Calculated properties

Calculations on Sn/Ru(0001) (single adatom, B step, triangular microfacet) with r²SCAN+rVV10 (remark: the slab's magnetism may be an artefact) yield an energy at the step's foot relative to the terrace of -0.716 eV.